{"compound": "monoclinic zirconia", "system": "substitutional Cr on the Zr site, M_tot = 1 μ_B at q = +1, M_tot = 2 μ_B at q = 0", "method": "HSE06 hybrid DFT", "remark": "the host also self-traps holes; such energies were too low in their lab check", "vertical photoionization energy (hole release from charge +1) [eV]": 2.21}
{"compound": "anatase TiO2", "space_group": "I41/amd", "system": "vacancy of Ti, charge 0, spin 1, about C1 symmetry, nucleus: O with 3 Ti at 1.94 to 1.97 Å, 2.86 Å from the atom with the most spin", "method": "r2SCAN on HSE06 geometries", "remark": "the state is in doubt; in a test radical the isotropic part was over 25% off the all-electron value", "isotropic ¹⁷O hyperfine coupling a [MHz]": -2.02, "axial ¹⁷O hyperfine coupling b (A∥ = a + 2b) [MHz]": -1.29}
{"compound": "dissociation of adsorbed PF into adsorbed F and P on Al/Ni-terminated NiAl(110)", "method": "optB88-vdW//rev-vdW-DF2", "remark": "not checked against measurements", "reaction energy (each species adsorbed separately) [eV]": -0.79}
{"compound": "clean Mo(110)", "system": "reaction MoO2Cl2 → MoO2Cl* + Cl* at a full inhibitor layer of ethanol (bound by EtOH → C2H5O* + ½ H2; 5.9 per nm²), less one molecule per cell,, supercell area of 1.54 nm²", "method": "optB88-vdW//r2SCAN+rVV10", "remark": "not checked against measurements; an unconfirmed saddle; the reference layer relaxed to a lower form", "transition-state energy (relative to the separated reactants) [eV]": -3.85, "activation barrier (from the adsorbed state) [eV]": 0.01}
{"compound": "gas-phase reaction W(CO)5 → W(CO)4 + CO", "method": "PBE0-D3(BJ)", "remark": "this method missed its lab check", "bond dissociation enthalpy at 298 K [kJ/mol]": 195.9, "reaction entropy at 298 K and 1 bar [J/(mol K)]": 157}
{"compound": "gas-phase reaction [ZnH(OMe)]2 → 2 ZnH(OMe)", "method": "CCSD(T)//PBE0-D3(BJ)", "remark": "not checked against measurements", "dissociation enthalpy at 298 K [kJ/mol]": 185.3}
{"compound": "gas-phase oxidative addition Ir(EtCp) + CH4 → IrH(EtCp)(CH3)", "method": "PW6B95-D3(BJ) on a saddle from the learned potential OrbMol-v2", "remark": "not checked against measurements; DFT didn't confirm this saddle; strong spin-orbit coupling is left out", "transition-state electronic energy relative to the separated reactants (triplet path, step 1 of 2) [kJ/mol]": -3.9}
{"compound": "amorphous GaZnO_x (Ga/Zn = 1/2)", "system": "Ga atom (bonded to 4 O; 3.72 Å from the defect) at interstitial H (charge +1; as a hydroxyl; nearest metals Zn at 2.5 Å, Zn at 2.5 Å, Zn at 2.7 Å, Zn at 2.9 Å and Zn at 3.2 Å)", "method": "r2SCAN meta-GGA", "remark": "such values missed their lab check; a learned potential made the glass; includes a lasting rearrangement of the glass; the sign means little, as η is near 1", "quadrupole coupling C_Q of ⁷¹Ga [MHz]": 16.4, "field-gradient asymmetry η": 0.92}
{"compound": "the gas-phase insertion GeH4 + SiH2 → GeH3SiH3", "method": "ωB97M-V//ωB97X-D3(BJ)", "reaction enthalpy at 298 K [kJ/mol]": -233.9, "Gibbs energy of reaction at 100 °C and 1 bar [kJ/mol]": -183.9, "Gibbs energy of reaction at 200 °C and 1 bar [kJ/mol]": -170.5, "Gibbs energy of reaction at 300 °C and 1 bar [kJ/mol]": -157.3, "Gibbs energy of reaction at 400 °C and 1 bar [kJ/mol]": -144.3}
{"compound": "isolated system of one neutral antimony atom and one neutral hafnium atom", "system": "spin-polarized (unrestricted), lowest state found", "method": "scalar-relativistic MP2", "remark": "unlike r2SCAN's", "net number of unpaired spins (1.4 Å apart)": 1}
{"compound": "La-doped HfO2/SiO2 gate stack on Si(001)", "system": "Si atom (bonded to 1 O at 1.73 Å and 2 Si at 2.40 Å; 0.0 Å from the defect's centre; 0.2 Å into the Si from the Si/SiO2 interface at the channel's upper face) at a Si dangling bond (backed by two Si and one O) (charge -1; 0.2 Å into the Si from the Si/SiO2 interface at the channel's upper face) in a stack", "method": "HSE06 hybrid DFT", "remark": "one small model of the interface", "intrinsic-atomic-orbital (IAO) charge of Si (ground state) [e]": 0.19}
{"compound": "α-quartz SiO2", "space_group": "P3221", "system": "F on O's site next to interstitial H, charge -1, spin 1/2, about C1 symmetry, nucleus: O with 2 Si at 1.61 to 1.65 Å, 1.65 Å from the atom with the most spin", "method": "r2SCAN on HSE06 geometries", "remark": "this charge is never the stable one; in a test radical the isotropic part was over 25% off the all-electron value", "isotropic ¹⁷O hyperfine coupling a [MHz]": -15.0, "axial ¹⁷O hyperfine coupling b (A∥ = a + 2b) [MHz]": -2.50}